Simulation summary

Calculations on tetragonal Cs3Al3Ti4SiO16 (001) (P-42m, #111) with r²SCAN (remark: perhaps lowered by a distortion) yield a specific surface energy of 1.7 J/m^2.
With r²SCAN, we obtain for hexagonal Os3IrB4 (11-20) (P-6m2, #187) a specific surface energy of 3.0 J/m^2.
Calculations on orthorhombic HfZrRuPtSb2 (112) (Pmm2, #25) with r²SCAN (remark: may be polar) yield a specific surface energy of 1.7 J/m^2.
With r²SCAN, we obtain for hexagonal NiSn (11-20) (P63/mmc, #194) (spin-restricted) a specific surface energy of 1.4 J/m^2.